[r2SCAN, for the best-conducting or the mean polarisation] CsBr3F (space group P4/mmm): energy of the lowest plasmon for the best-conducting or the mean polarisation = 2.30 eV